Computed values

interstitial O near the SiO2/4H-SiC interfaces on both polar faces (model 3) (5.6 Å into the 4H-SiC from interface 1, the Si face, (0001), of 4H-SiC against SiO2, bonded to 1 C + 2 Si at charge +2, bonded to 4 Si at charge -2) was studied in DFT-HSE06 (remark: one site in one model; one charge is only metastable; a charge may be bound only by the small cell; this method missed its lab check), where its vertical level above valence band of 4H-SiC (charge -1 to 0) equals 3.15 eV, its relaxation energy after the vertical transition (charge -1 to 0) equals 0.44 eV and its mass-weighted displacement ΔQ between the charge states (0/-1) equals 1.0 amu^½ Å.